Simulation summary

In experiments on unstrained AlN (P63mc), the thermal conductivity is 170 W/(m K) (packaging material) and the thermal conductivity is 180 W/(m K) (substrate ceramic). In experiments on unstrained AlN (wurtzite, P63mc), the thermal conductivity is 180 W/(m K) (ceramic). We ran r2SCAN on wurtzite AlN (uniaxial strain ε = +0.5% along [0001]) and found that its lowest zone-centre optic mode frequency (negative when imaginary) is 248.2 cm^-1, its average κ$_{L}$ at room temperature is 322.8 W m⁻¹ K⁻¹, its lattice thermal conductivity perpendicular to the c axis at room temperature is 335.4 W m⁻¹ K⁻¹, its κ$_{L}$ along the c axis at room temperature is 297.6 W m⁻¹ K⁻¹ and its direction-averaged lattice contribution to the thermal conductivity at room temperature with every element isotopically pure is 323.2 W m⁻¹ K⁻¹. When TiWS2Te2 (P-6m2) (+1% uniaxial strain along [11-20]) is calculated with HSE06 (remark: doubtful: the cells may be in different spin or electronic states, so their differences needn't come from the stated change), the total magnetic moment per atom is 0.00 Bohr magnetons per atom.